Calculated properties

Compound & Symmetry & System & experiment & Method & Remark & Result \\
\hline
BaAgBi & P63/mmc & (11-20) surface, 4.9 Å film & - & GGA-PBEsol & - & surface energy 0.64 J m-2 \\
T2-MgAl$_{2}$C$_{2}$ & P$\bar{3}$m1, #164 & (10$\bar{1}$1) slab, 7.9 Å film & - & GGA-PBE & - & VBM depth below vacuum 3.60 eV \\
tetragonal sodium tetrathiostannate & P$\bar{4}$2$_{1}$c, #114 & (001) slab, 13.9 Å film & bulk Na4SnS4 (tetragonal, second modification): band gap 3.25 eV & r²SCAN & - & computed energy gap 2.59 eV \\
orthorhombic PdNiSi$_{2}$ & Pmn2$_{1}$, #31 & - & - & GGA-PBE & doubtful: it includes the strain energy of another functional's geometry & enthalpy of formation -0.47 eV atom⁻¹ \\
wolframite indium tantalate & P2/c, #13 & (001) slab, 7.8 Å film & - & GGA-PBE & - & E$_{vac}$ − E$_{CBM}$ 4.09 eV \\
orthorhombic Ni$_{2}$CuAl$_{3}$ & Cmmm, #65 & (010) slab, 12.3 Å film & - & GGA-PBEsol & - & DOS within ~0.2 eV of E$_{F}$ 0.363 states/eV per atom \\
trigonal ordered Ge$_{0.5}$SiSn$_{0.5}$C & P3m1, #156 & (11$\bar{2}$0) slab, 5.3 Å film & - & GGA-PBEsol & - & VBM depth below vacuum 4.57 eV \\
tetragonal IrPt$_{4}$ & I4/m, #87 & Pt-site Ga, 25% Ga & - & GGA-PBEsol & - & DOS within ~0.4 eV of E$_{F}$ 0.970 states/eV per atom \\
rhombohedral nickel monoxide & R$\bar{3}$m, #166 & Ni-site Au, under -3% of biaxial strain in the (0001) plane, 1 in 14 & - & GGA-PBE & doubtful & computed highest occupied to lowest unoccupied eigenvalue gap 0.000 eV \\
monoclinic ordered Hf$_{0.5}$Zr$_{0.5}$S$_{3}$ & Pm, #6 & - & - & MACE-MPA-0+D3(BJ) (machine-learned potential) & - & alloy formation enthalpy from the P21/m parent compounds HfS$_{3}$ and ZrS$_{3}$ 0.708 meV per atom \\
BiSbTe3 & R3m & sheet, 2 layers & - & PBE+D3(BJ) & - & average nearest-neighbor distance 3.056 angstrom; vertical distance between the top and bottom atoms 17.58 angstrom; average interlayer spacing 10.11 angstrom \\
rock salt tin monotelluride & - & (001) slab, 9.6 Å film & - & LDA & - & VBM depth below vacuum 4.27 eV \\